DFT results

In experiments on CrF3 (R-3c), the refractive index is 1.582 (at 589 nm, greatest principal value).
Q: What does r2SCAN+U shifted to the HSE06 gap give for CrF3 in Fd-3m?
A: The refractive index at long wavelengths is 1.44, the electronic permittivity is 2.08, the refractive index at 589 nm is 1.46, the Abbe number is 50, the onset of direct absorption at 1 per μm is 5.55 eV and the calculated onset above band gap is 0.31 eV.

Task: estimate the r²SCAN result for MgAgAl in Amm2.
Answer: resistivity times mean free path along worst axis 20.5 ×10⁻¹⁶ Ω m²

Task: estimate the r2SCAN+U result for CoGaF5 in C2/c.
Answer: formation energy -2.6 eV/atom

Q: What does r²SCAN give for Mn2RhS4 in P4122 (remark: With all its spins parallel, the crystal lies 52 meV per spin above this order in r2SCAN, which is far more than in the model. So its spins don't follow the model, and none of these values can be relied on)?
A: The Curie Weiss temperature is -210 K.

Q: What does r²SCAN give for LiSr2US5 in Cmc21?
A: The mean Bader basin volume (Li) is 3.6 Å³, the mean Bader basin volume (Sr) is 19.4 Å³, the mean Bader basin volume (U) is 18.5 Å³ and the mean Bader basin volume (S) is 31.9 Å³.

Q: What does r²SCAN give for Y6GaSe5 in C2/m?
A: The plasma frequency is 4.15 eV, the rms Fermi velocity is 6.77 ×10⁵ m/s, the resistivity times mean free path is 19.8 ×10⁻¹⁶ Ω m², the lowest plasma frequency is 4.08 eV, the highest plasma frequency is 4.24 eV and the resistivity times mean free path along best axis is 19.2 ×10⁻¹⁶ Ω m².

Task: estimate the r²SCAN result for Sr2Pd6Bi in C2/m.
Answer: mean Bader basin volume (Sr) 18.1 Å³, mean Bader basin volume (Pd) 21.1 Å³ and mean Bader basin volume (Bi) 24.1 Å³

Q: What does r²SCAN give for Ca3Mg7Zn2 in R-3m (remark: metallic, and in good metals electrons carry most of the heat)?
A: The bulk over shear modulus is 1.57, the longitudinal sound speed is 5.36 km/s, the transverse sound speed is 3.15 km/s, the mean sound speed is 3.49 km/s, the Debye temperature is 353 K and the minimum lattice thermal conductivity is 0.75 W/(m K).